DFT results

At the PW91 level, a (100) slab of HfO2 (space group No. 137) (film 10.8 angstroms in thickness) shows an E_vac − E_VBM of 5.81 eV.
According to PBE+D3(BJ), the (100) surface of InGa2As3 (space group Imm2) (10.2 Å film) has an E_vac − E_VBM of 4.84 eV.
According to PBE, a (100) slab of Sr2ZrTiO6 (space group No. 87) (film 11.2 angstroms in thickness) has an E_vac − E_VBM of 6.09 eV.
According to HSE06, a (11-20) slab of AlBN2 (space group No. 156) (film 7.1 angstroms in thickness) has an E_vac − E_VBM of 5.63 eV.
At the PW91 level, a (100) slab of RbAuS (space group No. 63) (film 6.6 angstroms in thickness) shows an E_vac − E_VBM of 4.42 eV.
At the PBE level, a two-dimensional structure of PtS2 shows an E_vac − E_VBM of 6.34 eV.
At the PBE+D3(BJ) level, a sheet of InS (space group R3m) (2 layers) shows an E_vac − E_VBM of 6.09 eV.
According to HSE06@PBE, a two-dimensional structure of AlCl3 (space group No. 12) (layer number N = 1) has an E_vac − E_VBM of 8.89 eV.
According to PBE0@PBE, a (010) slab of HfSiO4 (space group No. 65) (film 13.1 angstroms in thickness) has an E_vac − E_VBM of 8.91 eV.
At the PBE level, the (11-20) surface of In2AlAsSb2 (space group P3m1) (4.5 Å film) shows an E_vac − E_VBM of 5.07 eV.
At the r2SCAN level, the (110) surface of Li4NH (space group I41/a) (8.5 Å film) shows an E_vac − E_VBM of 3.55 eV.
At the PBEsol level, a (010) slab of LiGaS2 (space group No. 33) (film 7.9 angstroms in thickness) shows an E_vac − E_VBM of 6.38 eV.
At the r2SCAN level, a (11-20) slab of Cd2SSe (space group No. 156) (film 6.3 angstroms in thickness) shows an E_vac − E_VBM of 6.18 eV.
At the PBEsol level, a (110) slab of GaP (approximately 10 Å thick, with As on the outermost P sites) shows an E_vac − E_VBM of 5.02 eV.
At the PBEsol level, a (100) slab of polar orthorhombic ZrO2 (film 8.0 angstroms in thickness) shows an E_vac − E_VBM of 7.18 eV.
At the LDA level, a neutral Se vacancy (V_Se) (site 2 of 4) in a sheet of GeSb2Se4 (28-atom simulation cell) (remark: doubtful) shows an E_vac − E_VBM of 5.05 eV.
At the PBE level, a (11-20) slab of WSiC2 (space group No. 156) (film 7.7 angstroms in thickness) shows an E_vac − E_VBM of 4.84 eV.
According to AM05, a (101) slab of SnSi2 (space group No. 141) (H-capped slab of thickness 8.0 Å) has an E_vac − E_VBM of 4.30 eV.
At the HSE06@PBE level, a (11-20) slab of GaAlSb2 (space group No. 156) (film 8.7 angstroms in thickness) shows an E_vac − E_VBM of 5.17 eV.
At the optB88-vdW level, a (11-20) slab of BaAgAs (space group No. 194) (film 4.5 angstroms in thickness) shows an E_vac − E_VBM of 3.58 eV.
According to r2SCAN, a (11-20) slab of In4AlP3Sb2 (space group No. 160) (film 6.4 angstroms in thickness) has an E_vac − E_VBM of 5.22 eV.
According to HSE06@PBE, a (001) slab of GeSiO4 (space group No. 5) (film 19.0 angstroms in thickness) has an E_vac − E_VBM of 9.70 eV.
At the PBE+D3 level, a two-dimensional structure of InGaS2 (space group No. 186) (layer number N = 1) (remark: doubtful) shows an E_vac − E_VBM of 6.53 eV.
At the WC level, a (010) slab of SnGeS2 (space group No. 8) (film 7.7 angstroms in thickness) shows an E_vac − E_VBM of 4.50 eV.